DFT results

1. CdO4Sn3 [#156], on the lattice of CdZn3O4: GGA-PBEsol density of states within about 0.2 eV of the Fermi energy 0.294 states/eV per atom
2. Bi2SeTe2 [#160]: LDA theoretical energy band gap 0.36 eV [experiment: Bi2SeTe2 (R-3m): band gap 0.3 eV (n-type)]
3. ordered Cs0.5Rb0.5PbI3 [#123], at 6 GPa: HSE06 theoretical smallest direct gap 1.077 eV
4. InGaAlP3 [Cm], -0.5% uniaxial strain along [010]: PBE0@PBE theoretical smallest direct gap 3.037 eV
5. cubic germanium monotelluride, +3% biaxial strain in the (001) plane, other dimensions held: GGA-PBEsol (remark: doubtful) strain energy per atom 21.89 meV atom⁻¹
6. Nb [Im-3m]: GGA-PBE density of states within about 0.2 eV of the Fermi energy 1.532 states/eV per atom, Fermi-surface average of vF 5.543 10⁵ m/s
7. MoSn2 [P6222]: PBE0@PBE (remark: doubtful: the step to a band edge, which was taken from another method's bands, may not hold here) theoretical energy band gap 1.28 eV
8. Sn7GeO8 [Cm]: rev-vdW-DF2 atomic volume 17.6 Å³ per atom
9. phenacite-type germanium(IV) nitride, +3% uniaxial strain along [0001], other dimensions held: SevenNet-l3i5+D3(BJ) (machine-learned potential) strain energy per atom 12.22 meV atom⁻¹, uniaxial normal stress (compression negative) 10.12 GPa
10. Cu3Ni3Sn2 [#6]: revPBE+SOC density of states within about 0.2 eV of the Fermi energy 0.499 states/eV per atom
11. cesium cobalt trichloride [#194], at 1 GPa: GGA-PBEsol (remark: doubtful: the average over energy may be far from the value at the Fermi level itself, and can even change the other way) density of states within about 0.2 eV of the Fermi energy 0.850 states/eV per atom
12. ordered AlP0.6As0.4 [#8]: PET-OMat-S (machine-learned potential) lowest zone-center optical phonon frequency (negative if imaginary) 84.16 cm^-1
13. NaBaCeAsO6 [F-43m]: LDA theoretical energy band gap 1.71 eV
14. cubic lutetium dihydride: GGA-PBE density of states within about 0.2 eV of the Fermi energy 0.195 states/eV per atom, Fermi-surface average of vF 7.173 10⁵ m/s, G_VRH 62.58 GPa, Young's modulus (Voigt–Reuss–Hill average) 153.1 GPa, elastic stiffness c11 152.6 GPa, elastic stiffness c12 61.89 GPa
15. tantalum phosphide [#194], at 7.5 GPa: GGA-PBEsol density of states within about 0.2 eV of the Fermi energy 0.319 states/eV per atom, Fermi-surface average of vF 3.969 10⁵ m/s
16. cadmium(II) bromide, two-dimensional crystal, on the lattice of CdCl2: GGA-PBEsol lowest zone-center optical phonon frequency (negative if imaginary) 76.24 cm^-1